Computed values

| compound | symmetry | case | method | result |
|---|---|---|---|---|
| Au2Pd9Zr | P4/mmm | - | r2SCAN meta-GGA | unit-cell parameter a 3.973 Å; c lattice constant 11.95 Å |
| stannite copper cadmium tin sulphide | I-42m | Nb replacing Cd (Nb_{Cd}), 1 of 4 replaced | r2SCAN meta-GGA | unit-cell parameter a 5.653 Å; c lattice constant 10.70 Å; average distance from the dopant site to its 4 nearest neighbors 2.314 Å; ΔV/V (per-atom volumes) 0.722 % |